First-principles data

* vacuum-separated Hf₀.₅Zr₀.₅O₂ (-111) slab containing 6 cation layers and constructed from the monoclinic structure (space group P21/c), Hf and Zr in alternate planes, with 2 H2O taken up on each face, doped with 2 La for Hf and 1 O vacancy per 44 Å² cell, dopants in the second cation layer at the face with the higher vacuum level before doping: LDA on r2SCAN+rVV10 geometries (remark: the same calculation in r2SCAN+rVV10 missed its lab check) segregation energy E_seg relative to the centre of the film (negative if favourable) -0.211 eV per La